DFT results

Cu4As (I4/m), (110) surface, 8.2 Å film | WC (remark: doubtful: it includes the strain energy of another functional's geometry) | E_surf 0.35 J/m2
AuBi (Fm-3m), (110) surface, 14.4 Å film | HSE06 hybrid DFT (remark: doubtful: it includes the strain energy of another functional's geometry) | E_surf 0.47 J/m2
Al2ScYN4 (R3m, rhombohedral), (11-20) face, 7.8 Å film | r²SCAN+SOC | E_surf 2.21 J/m2
MgCs2Cl4 (I4/mmm, tetragonal), (100) face, 12.6 Å film | DFT-LDA (remark: doubtful: it includes the strain energy of another functional's geometry) | E_surf 0.28 J/m2
InRh2Pu2 (P4/mbm, tetragonal), (100) face, 7.4 Å film | DFT (PBEsol) | E_surf 1.49 J/m2
SnGaAg2Ba (P4/nmm, tetragonal), (100) face, 9.5 Å film | HSE06 hybrid DFT (remark: doubtful: it includes the strain energy of another functional's geometry) | E_surf 0.64 J/m2
InCaSrN (Cmcm, orthorhombic), (001) face, 7.4 Å film | PET-MAD-S 1.6 (machine-learned potential) | E_surf 0.66 J/m2
Pt2BaAsSb (P2_1/m, monoclinic), (010) face, 9.3 Å film | WC (remark: doubtful: it includes the strain energy of another functional's geometry) | E_surf 0.83 J/m2